Computed values

formula & case & theory & remark & thermochemical threshold energy at 0 K [eV] \\
\hline
gas-phase ion-pair formation e⁻ + MoCpCl → MoCp⁺ + Cl⁻ + e⁻ & - & CCSD(T)//ωB97X-D3(BJ) & not checked against measurements & 7.64 \\
gas-phase dissociative ionization e⁻ + BH2(NHMe) → BH(NHMe)⁺ + H + 2 e⁻ & - & ωB97M-V//ωB97X-D3(BJ) & not checked against measurements & 11.06 \\
gas-phase dissociative ionization e⁻ + EtSH → C2H5 + SH⁺ + 2 e⁻ & parent molecule: ethanethiol & CCSD(T)//ωB97X-D3(BJ) & not checked against measurements & 13.44 \\
the gas-phase ion-pair formation e⁻ + GeCl3(acac) → GeCl3⁻ + acac⁺ (rearranged) + e⁻ & acac: acetylacetonato & B2GP-PLYP-D3(BJ)//ωB97X-D3(BJ) & not checked against measurements & 7.66 \\
dissociative attachment process e + RuO2H → O⁻ + Ru(O)H in the gas phase & - & r²SCAN-D4//ωB97X-D3(BJ) & not checked against measurements & 3.92 \\
electron-impact fragmentation of SiH3(OCH2CF3) gas into a rearranged SiH2(OCH2CF3)⁺ cation and the atomic anion H⁻ & - & r²SCAN-D4//ωB97X-D3(BJ) & not checked against measurements & 9.59 \\
dissociative attachment process e + MoBr(CO)3 → Br⁻ + Mo(CO)3 in the gas phase & - & ωB97M-V//ωB97X-D3(BJ) & not checked against measurements & -0.11 \\
the gas-phase dissociative ionization e⁻ + AlH(SiMe3) → AlH⁺ + SiMe3 + 2 e⁻ & - & PBE0-D3(BJ)//ωB97X-D3(BJ) & not checked against measurements & 9.77 \\
the gas-phase ion-pair formation e⁻ + AlMe2(SiMe3) → AlMe2⁺ + SiMe3⁻ + e⁻ & - & B2GP-PLYP-D3(BJ)//ωB97X-D3(BJ) & not checked against measurements & 8.24 \\
formation of the CH2F⁺/CN⁻ ion pair in electron collisions with free CH2FCN molecules & parent molecule: fluoroacetonitrile & ωB97M-V//ωB97X-D3(BJ) & not checked against measurements & 9.98 \\
gas-phase ion-pair formation e⁻ + GaMe2(SiMe3) → GaMe(SiMe3)⁺ + CH3⁻ + e⁻ & - & ωB97M-V//ωB97X-D3(BJ) & not checked against measurements & 8.48 \\
dissociative attachment process e + GeF4(NH3) → F⁻ + GeF3(NH3) in the gas phase & - & r²SCAN-D4//ωB97X-D3(BJ) & not checked against measurements & 1.97 \\
gas-phase dissociative electron attachment e⁻ + InMeF → InMe⁻ + F & - & B2GP-PLYP-D3(BJ)//ωB97X-D3(BJ) & not checked against measurements & 3.49 \\
the gas-phase dissociative ionization e⁻ + SiF2ClI → SiF2Cl + I⁺ + 2 e⁻ & - & PBE0-D3(BJ)//ωB97X-D3(BJ) & not checked against measurements & 13.61 \\
gas-phase dissociative ionization e⁻ + Mo(CO)4(SMe2) → Mo(CO)4 + Me2S⁺ + 2 e⁻ & - & PBE0-D3(BJ)//ωB97X-D3(BJ) & not checked against measurements & 9.91 \\
dissociative electron attachment to gas-phase CoCl2(PH3) yielding CoCl(PH3)⁻ + Cl & - & r²SCAN-D4//ωB97X-D3(BJ) & not checked against measurements & 2.28 \\
the gas-phase dissociative ionization e⁻ + Nb(NtBu)F2 → Nb(NtBu)F + F⁺ + 2 e⁻ & - & ωB97M-V//ωB97X-D3(BJ) & not checked against measurements & 23.88 \\
dissociative electron ionisation of an isolated CHF2CF2CH2F molecule into CHF2CF2⁺, neutral CH2F and 2 outgoing electrons & parent molecule: 1,1,2,2,3-pentafluoropropane & B2GP-PLYP-D3(BJ)//ωB97X-D3(BJ) & this method's mean absolute error is over its lab check's limit & 12.85 \\
the gas-phase dissociative electron attachment e⁻ + SeMe(NCO) → Se(NCO)⁻ + CH3 & - & PBE0-D3(BJ)//ωB97X-D3(BJ) & not checked against measurements & 0.06 \\
dissociative attachment process e + MoCl3I → Cl⁻ + MoCl2I in the gas phase & - & B2GP-PLYP-D3(BJ)//ωB97X-D3(BJ) & not checked against measurements & 0.07 \\
gas-phase reaction of Ge(OH) with a free electron to produce Ge and the OH⁻ anion & - & B2GP-PLYP-D3(BJ)//ωB97X-D3(BJ) & not checked against measurements; an atom's spin-orbit lowering may be too small & 2.49 \\
the gas-phase ion-pair formation e⁻ + TeOCl2 → TeCl2⁺ + O⁻ + e⁻ & - & r²SCAN-D4//ωB97X-D3(BJ) & not checked against measurements & 11.11 \\
gas-phase reaction of Ge(CF3) with a free electron to produce Ge and the CF3⁻ anion & - & PBE0-D3(BJ)//ωB97X-D3(BJ) & not checked against measurements; an atom's spin-orbit lowering may be too small & 0.98 \\
the gas-phase dissociative electron attachment e⁻ + MoOCl(NEt2) → MoOCl + NEt2⁻ & - & PBE0-D3(BJ)//ωB97X-D3(BJ) & not checked against measurements; a ground state's spin is unsure & 2.72 \\